As2SSe2 in Immm by PBEsol => near-Fermi-level density of states (DOS, window half-width ≈ 0.4 eV) 0.334 states/eV per atom, shear modulus (VRH average) 29.46 GPa, Young's modulus E in the Hill approximation 74.81 GPa, maximum zone-centre phonon frequency ω_max of the modelled cell 245.9 1/cm, Poisson's ratio (Hill) 0.270, polycrystalline longitudinal sound velocity 4.211 km s⁻¹
AlB3N4 in Pm, No. 6, uniaxially strained by -0.5% along [001] by r2SCAN+rVV10 => unit-cell edge length a 4.460 Å, b lattice parameter 2.624 Å, unit-cell edge length c 5.182 Å, density 3.188 g/cm3, avg. NN distance r_NN 1.538 Å, minimum first-shell coordination distance d_min of N 1.469 Å
Li4CdN2 in R-3m, No. 166 by PBEsol => directionally averaged long-wavelength refractive index 2.617
PdCd2Au in Fmmm, No. 69 by HSE06 (remark: doubtful: it relaxed to a cell whose proportions differ from the given one's by over 8%) => theoretical band gap 0.0 eV
NiTaF6 in Fm-3m, No. 225 by r2SCAN+rVV10 (remark: doubtful) => ΔH_f -2.8 eV/atom
CoPtW2P4 in P-3m1, No. 164 by r2SCAN+rVV10 => theoretical band gap 0.0 eV
CaCd3O4 in Pm-3m, No. 221 by optB86b-vdW => mean atomic volume 13 Å3/atom
Ta5NbRh2 in P-4m2, No. 115 by PBEsol (remark: without LO-TO splitting) => highest-frequency Γ mode without LO–TO splitting 297 1/cm
MnFeCoNi in I-4m2, No. 119 by r2SCAN (remark: doubtful: it relaxed to a cell whose proportions differ from the given one's by over 8%) => mean atomic volume 12 Å3/atom
Pd3CuAu2In6 in R-3, No. 148 by r2SCAN => ΔH_f -0.3 eV/atom
VGe3S8 in Immm, No. 71 by HSE06 (remark: not the ground state; doubtful) => near-Fermi-level density of states (DOS, window half-width ≈ 0.4 eV) 0.182 states/eV per atom
In2B5P3As4 in R3m, No. 160 by vdW-DF3-opt2 => near-Fermi-level density of states (DOS, window half-width ≈ 0.4 eV) 0.159 states/eV per atom